reactant complex of the gas-phase reaction MoO2Br2 + Si(OCH3)(OSiH3)3 → MoO2(OSi(OSiH3)3)Br + CH3Br, singlet; second reactant: a molecular model of a methoxy group; surface modeled: silica by PBE0-D3(BJ)//ωB97X-D3(BJ) (remark: not checked against measurements) => enthalpy at 298 K relative to the separated reactants -44.3 kJ/mol
gaseous WF2Cl2⁻, doublet, anion of: dichlorodifluorotungsten by B2GP-PLYP-D3(BJ)//ωB97X-D3(BJ) => electronic energy of the quartet relative to the doublet 0.19 eV
gas-phase reaction SiH3I → SiH2I + H by r2SCAN-D4//PBE0-D3(BJ) => bond dissociation enthalpy at 298 K 355.5 kJ/mol
Cu2O(100) with bridging OH at an areal density of 5.6/nm², standing in for copper's native oxide, reaction MoF6 → MoF5* + F*, cell footprint 1.43 nm² by optB88-vdW//r2SCAN+rVV10 (remark: r2SCAN+rVV10 missed its lab check on barriers; a spin crossing wasn't calculated) => transition-state energy (relative to the separated reactants) -0.48 eV
a free-standing (100) film of 6 cation layers cut from monoclinic (P21/c) HfO2, in-plane lattice relaxed, with areas as cut, bare by HSE06 on r2SCAN+rVV10 geometries (remark: not checked against measurements; the k-mesh can miss a band edge) => ionisation energy (mean of both faces) 8.29 eV, electron affinity (mean of both faces) 3.04 eV, theoretical band gap (counting any surface states) 5.2 eV
amorphous SiN:H containing 20 at.% hydrogen (modeled as Si44N62H26), reaction Si-N + HF → Si-F + H-N of one molecule with one Si-N bond, at one 1.79 Å bond picked for a low transition state, with the attacked Si bonded to 1 H and 3 N, and the leaving N to 1 H and 2 Si at angles of 109° and 136° to the bond by PBE0-D3(BJ) on r2SCAN+rVV10 geometries (remark: the glass is a bond-switching model; the molecule falls apart with no barrier) => theoretical gap of the cell at Γ (in the product) 5.99 eV
M-phase (P21/c) Hf0.5Zr0.5O2 (001) film with 6 layers of metal ions and vacuum on both sides, Hf/Zr alternating plane by plane, after adsorption of 2 NH3 per side per 27 Å² cell by one-shot HSE06 on r2SCAN+rVV10 orbitals and geometries (remark: not checked against measurements) => surface energy (mean of both faces, relative to the crystal and free NH3 at 0 K) 0.5 J/m2, energy relative to the bulk monoclinic (P21/c) phase and free NH3 at 0 K 139.6 meV per cation, energy of the crystal that it was cut from relative to the bulk monoclinic (P21/c) phase 0.1 meV per cation, energy change from the bare film (per NH3 taken up, negative if favorable) -0.863 eV
OH_S in free-standing monolayer 1T-HfS2 by HSE06 hybrid DFT (remark: depends on the cell's size; a lower bound, as the guest's own compounds aren't counted; not checked against measurements) => formation energy when neutral (Hf-rich, with O from O2 gas and H from H2 gas) -3.98 eV, formation energy when neutral (S-rich, with O from O2 gas and H from H2 gas) -1.32 eV
iPr-dad adsorbed on Co/Si-terminated CoSi(100), iPr-dad: 1,4-diisopropyl-1,4-diazabutadiene by detailed balance with unit sticking on rev-vdW-DF2 (remark: this method missed its lab check on binding energies) => log10 of the desorption rate constant in s⁻¹ (200 °C) -9.3, log10 of the desorption rate constant in s⁻¹ (300 °C) -4.2, log10 of the desorption rate constant in s⁻¹ (400 °C) -0.6
a 4-atom Pd cluster on monolayer WSe2, lowest heaped or upright form by r2SCAN+rVV10 => shortest Pd-Pd distance within the cluster 2.55 Å, shortest distance to a surface Se atom 2.40 Å, net Bader charge on the cluster -0.02 e, net Hirshfeld spin moment on the cluster 1.7 μB, adhesion energy against the free cluster frozen in this shape (positive if bound) 2.85 eV
isolated Ru atom on substrate-free 1H-MoS2 single layer with a through-thickness S divacancy, one S atom missing from each face at the same lateral site, at the site where it adsorbs by r2SCAN+rVV10 (remark: this method missed its lab check) => distance from the sheet's mid-plane 1.94 Å
(0001)-oriented wurtzite Al0.67Sc0.33N between short-circuited nitrogen-terminated HfN(111) electrodes, monodomain ordered-alloy ferroelectric (zigzag minority-cation chains) 8 cation layers thick, B1 HfN constrained to its in-plane lattice, abrupt interfaces by RPBE on r2SCAN+rVV10 geometries (remark: the same calculation in r2SCAN+rVV10 missed its lab check; an electrode reconstructed; includes any change in the interface's bonding) => change in the electron barrier on polarization switching (pointing away from the electrode minus toward it) 0.75 eV